Computed values

[DFT (PBEsol)] Ti on Hf's site in a stack of monoclinic HfO2(001) between Ti3AlC(001) electrodes, 3.0 Å from the electrode's outer plane at interface 1, at a site bonded to 6 O, 7.5×10¹³ per cm² (remark: one site in one model): number of electrons transferred from the defect to the electrode (Bader) = -0.17, charge state of the Ti atom by Bader charge partitioning = 1.91 e
[hybrid DFT (HSE06)] substitutional H_O in the a-HfO2-based stack between TiN(001) electrodes, O excess 5.2 nm⁻², mixed Hf/Ti site (1 Hf, 1 Ti), 2.6 Å from the electrode's outermost plane at interface 1, 8.6×10¹³ cm⁻² (remark: one site in one model; the defect moves or rebonds away from this site): number of electrons transferred from the defect to the electrode (Bader) = 1.19, charge state of the H atom by Bader charge partitioning = 0.61 e
[DFT (PBEsol)] substitutional H_O in the a-HfO2-based stack between TaN(001) electrodes, O excess 4.8 nm⁻², mixed Hf/Ta site (2 Hf, 1 Ta), 1.9 Å from the electrode's outermost plane at interface 1, 8.0×10¹³ cm⁻² (remark: one site in one model; the defect moves or rebonds away from this site): number of electrons transferred from the defect to the electrode (Bader) = 0.62, charge state of the H atom by Bader charge partitioning = -0.47 e
[LAK] O vacancy in an a-ZrO2 stack contacted on both sides by TiN(001) electrodes, amorphous ZrO2 region, 4.1 Å away from the last atomic plane of the electrode at interface 1, bonded to 4×Zr, 8.6×10¹³ cm⁻² (remark: one site in one model; includes another atom's leaving its site; the defect moves or rebonds away from this site): number of electrons transferred from the defect to the electrode (Bader) = 0.93
[LAK] oxygen interstitial in an amorphous ZrO2 capacitor stack with Pt(111) electrodes, d = 0.9 Å from the electrode's outermost plane, interface 2, 9.9×10¹³ cm^-2 (remark: one site in one model; run without spin): number of electrons transferred from the defect to the electrode (Bader) = -0.94, charge state of the O atom by Bader charge partitioning = -1.00 e
[hybrid DFT (HSE06)] F substituting for O in amorphous Al2O3 sandwiched between Ru(0001) electrodes, amorphous Al2O3 region, 8.2 Å away from the last atomic plane of the electrode at interface 1, bonded to 3×Al, 10.5×10¹³ cm⁻² (remark: one site in one model; includes another atom's leaving its site; run without spin): number of electrons transferred from the defect to the electrode (Bader) = 0.61, shortest bond length of the F atom, to Al = 1.83 Å, charge state of the F atom by Bader charge partitioning = -0.93 e
[DFT (PBEsol)] interstitial O in a stack of amorphous SiO2 between TiN(001) electrodes with 1.7 more O per nm², 1.8 Å from the electrode's outer plane at interface 2, 8.6×10¹³ per cm² (remark: one site in one model): number of electrons transferred from the defect to the electrode (Bader) = -1.22, charge state of the O atom by Bader charge partitioning = -1.38 e
[DFT (PBEsol)] interstitial H in a stack of orthorhombic Hf0.5Zr0.5O2 between TiN(111) electrodes, d = 1.8 Å from the electrode's outermost plane, interface 1, 6.3×10¹³ cm^-2 (remark: one site in one model): number of electrons transferred from the defect to the electrode (Bader) = 0.14, charge state of the H atom by Bader charge partitioning = -0.63 e
[LAK] an O vacancy in a stack of amorphous SiO2 between W(110) electrodes with 1.8 more O per nm², 3.8 Å from the electrode's outer plane at interface 2, in the amorphous SiO2, at a site bonded to 2 Si, 8.8×10¹³ per cm² (remark: one site in one model): number of electrons transferred from the defect to the electrode (Bader) = 0.03
[DFT (r2SCAN)] oxygen interstitial in an amorphous HfO2 capacitor stack with Pt(111) electrodes, 9.3 Å off the electrode's outermost plane at interface 2, located in a-HfO2, 9.9×10¹³ per cm² (remark: one site in one model; the defect moves or rebonds away from this site; includes another atom's leaving its site): number of electrons transferred from the defect to the electrode (Bader) = -0.90, charge state of the O atom by Bader charge partitioning = -1.35 e, shortest bond length of the O atom, to Hf = 2.05 Å
[hybrid DFT (HSE06)] N substituting for O in a TaC(001)/monoclinic HfO2(001)/TaC(001) stack, mixed Hf/Ta site (2 Hf, 1 Ta), 2.1 Å from the electrode's outermost plane at interface 1, 7.5×10¹³ cm⁻² (remark: one site in one model): number of electrons transferred from the defect to the electrode (Bader) = -0.27, charge state of the N atom by Bader charge partitioning = -1.64 e
[DFT (PBEsol)] interstitial C in a stack of amorphous SiO2 between Ru(0001) electrodes with 1.1 more O per nm², 1.0 Å from the electrode's outer plane at interface 1, 10.5×10¹³ per cm² (remark: one site in one model): number of electrons transferred from the defect to the electrode (Bader) = -0.60, charge state of the C atom by Bader charge partitioning = -0.62 e